product complex for the gas-phase ligand-exchange reaction NiCl$_{2}$ + AlH$_{3}$ → NiHCl + AlH$_{2}$Cl, triplet multiplicity / ωB97X-D3(BJ) / d(Ni–Cl) for the bond broken by the reaction: 2.49 Å / Mayer bond order of the Ni–Cl bond broken in the reaction: 0.34 / d(Al–H) for the bond broken by the reaction: 3.73 Å / Mayer bond order of the Al–H bond broken in the reaction: 0.00 / Ni–H distance (bond formed in the reaction): 1.51 Å / Mayer bond order for the nickel–hydrogen bond established in the course of the reaction: 1.00
one K atom on free-standing monolayer 1H-MoSe2 with one Se vacancy in the upper face, where it lands from above, in a periodic sheet of 80 atoms / r2SCAN+rVV10 / HOMO energy relative to the vacuum level on the atom's side: -4.40 eV / energy of the lowest unoccupied state referenced to the atom-side vacuum level: -3.77 eV